Simulation summary

DFT (r2SCAN) gives tetragonal V4CrGa3 (P4/mmm, No. 123) a net magnetization of 0.00 μB/atom.
r2SCAN+rVV10 gives MgGe2Bi2 (P1) a net magnetization of 0.00 μB/atom.
r2SCAN+rVV10 predicts that cubic YP (F-43m, No. 216) has a net magnetization of 0.00 μB/atom.
DFT (r2SCAN) predicts that hexagonal MgCdSi (P6/mmm, No. 191) has a net magnetization of 0.00 μB/atom.
DFT (r2SCAN) gives hexagonal YNiPt (P6_3/mmc, No. 194) (remark: the magnetic order is undecided) a net magnetization of 0.00 μB/atom.
r2SCAN+rVV10 gives triclinic GaAl2MoTe6 (P1, No. 1) a net magnetization of 0.00 μB/atom.
DFT (r2SCAN) predicts that monoclinic Y2MgCo5Ni4 (Cm, No. 8) has a net magnetization of 0.71 μB/atom.
DFT (r2SCAN) predicts that orthorhombic WNiCu2 (Pmmn, No. 59) has a net magnetization of 0.00 μB/atom.
r2SCAN+rVV10 predicts that monoclinic ScTaO3S (C2/m, No. 12) has a net magnetization of 0.00 μB/atom.
r2SCAN+rVV10 gives CoBr2 (P-3m1) a net magnetization of 0.00 μB/atom.
r2SCAN+U predicts that trigonal MnTi2GeO6 (P-31m, No. 162) has a net magnetization of 0.50 μB/atom.
r2SCAN+rVV10 predicts that monoclinic Al2MoO6 (P2_1/c, No. 14) has a net magnetization of 0.00 μB/atom.
DFT (r2SCAN) gives monoclinic FeCoAs2 (P2_1/m, No. 11) a net magnetization of 0.00 μB/atom.
DFT (r2SCAN) predicts that CuGaAl2O5 (P3m1) has a net magnetization of 0.00 μB/atom.
DFT (r2SCAN) predicts that TiInC (Pmmn) has a net magnetization of 0.00 μB/atom.
hybrid DFT (HSE06) gives cubic Ba2VWO6 (Fm-3m, No. 225) a net magnetization of 0.00 μB/atom.